Simulation summary

At the BEEF-vdW on rescaled rev-vdW-DF2 geometries level, Sc in place of one Rh atom 4.3 Å below the Rh(111) surface (remark: the same calculation in rev-vdW-DF2 missed its lab check on pure metals) shows a Sc-for-Rh substitution energy vs. solid scandium and rhodium of -2.06 eV. At the PBEsol on HSE06 geometries level, a C_O-La_Al pair in alpha-Al2O3 (charge +1, spin 1/2, about C1 symmetry, nucleus: Al with 5 O at 1.83 to 1.98 Å and 1 C at 2.26 Å, 2.26 Å from the atom with the most spin) (remark: this charge is never the stable one) shows an e²qQ/h of ²⁷Al of -2.72 MHz and an atomic spin population (Voronoi partitioning) of 0.059 electrons. At the r2SCAN + T-matrix and Boltzmann transport level, As on Si's site in beta-Si3N4 [P63/m] (charge -3, As relaxed off the site, like an interstitial beside a vacancy, no free-carrier scattering, averaged over directions) (remark: this method missed its lab check on dopants that give free carriers; the defect's scattering is probably a little low; this method makes the pure crystal's conductivity far too high; a defect's relative effect may be much too large) shows a defect concentration for a 10% reduction in lattice thermal conductivity at 300 K of 2.3e+18 cm^-3 and a defect concentration for a 50% reduction in lattice thermal conductivity at 300 K of 3e+19 cm^-3. At the r2SCAN+rVV10//rev-vdW-DF2 level, the reaction Al(CH3CH(CH2)CH3)(iPr-amd)* → Al(CH3CH(CH2)CH3)* + iPr-amd* on Al-terminated Ni2Al3(10-11) (iPr-amd: N,N'-diisopropylacetamidinate) (remark: this method puts whole depositions too far uphill) shows a reaction energy with each species adsorbed separately of -0.13 eV. According to r2SCAN ΔSCF on r2SCAN+rVV10 geometries, a C atom (in C2F3O2; bonded to 2 O and C) of reacted CF3COOH (split into C2F3O2 (on Hf) and H (on O)) on bare monoclinic HfO2(-111) (coverage 0.76 per nm²) (remark: not checked against measurements; other products may be lower) has an initial-state C 1s CLS vs. C with 2 O and one C as nearest neighbors in CF3COOH vapor of -0.05 eV. At the optB86b-vdW on r2SCAN geometries level, Y diffusing by the vacancy mechanism in MoP [P-6m2] (Mo-site substitutional–vacancy pair, vacancy also on the Mo site) (remark: the same calculation in r2SCAN missed its lab check; a structure wasn't relaxed in its final electronic state) shows an activation energy of diffusion at a fixed vacancy concentration of 3.75 eV. At the G0W0@ωB97X-D3(BJ)//ωB97X-D3(BJ) level, gaseous AlMe(OEt) (name: ethoxo(methyl)aluminium) (remark: not checked against measurements) shows a binding energy of occupied level 13, counted from the highest, with levels of like energy grouped of 22.0 eV, a binding energy of occupied level 14, counted from the highest, with levels of like energy grouped of 23.9 eV and a binding energy of occupied level 15, counted from the highest, with levels of like energy grouped of 30.2 eV. At the DFT-r2SCAN level, In migration by the vacancy mechanism in ZrSi2 [Cmcm] (on Si's site, paired with a vacancy of Si, axes c < a < b) (remark: not checked against measurements) shows a binding energy of the solute–vacancy pair (positive values mean binding) of -0.07 eV. According to r2SCAN+rVV10, Pd(111) + 7.6 Cl/nm² (adsorbed on the bare surface) (0.79 nm² slab cell) (remark: its electronic state is in doubt; r2SCAN+rVV10's magnetism here may be an artefact; this method missed its lab check on level shifts) has an E_vac − EF of 6.32 eV and a change in surface work function compared with the surface before modification of 1.07 eV. According to TASK, interstitial H near the GeO2/Ge(001) interface (0.3 Å from interface 1 in a-GeO2, bonded to 1 O for q = +1 and to 1 Ge for q = -1) (remark: one site in one model; shallow levels aren't counted; includes a wider rearrangement of the stack) has a thermodynamically stable charge state with the Fermi level at the Ge valence band maximum of 1 e and a charge state of lowest formation energy at the Ge conduction band minimum of -1 e. According to DFT-HSE06, an O vacancy near the interface of HfO2/SiO2 on Si(110) (0.2 Å into the amorphous SiO2 from interface 1, the upper (110) face of Si against SiO2, at a site bonded to 2 Si) (remark: one site in one model; a metastable level; not converged with the cell's size; this method missed its lab check) has a thermodynamic transition level ε(+2/+1) relative to the Si valence band maximum of 0.20 eV, a thermodynamic transition level (+2/+1), energy below the conduction band minimum of Si of 0.93 eV, a thermodynamic transition level ε(+2/+1) relative to the valence band maximum of amorphous SiO2 of 3.74 eV, an energy from the +2/+1 transition level up to the amorphous SiO2 CBM of 3.73 eV, a thermodynamic transition level ε(+2/+1) relative to the valence band maximum of amorphous HfO2 of 3.05 eV and an energy from the +2/+1 transition level up to the amorphous HfO2 CBM of 2.50 eV. According to RPBE, IrO2 [P4_2/mnm] (rutile-type structure, shear on (001) along [010], other stresses relaxed) (remark: not checked against measurements; the crystal gives way abruptly) has an engineering shear strain at peak shear stress of 37.6 %.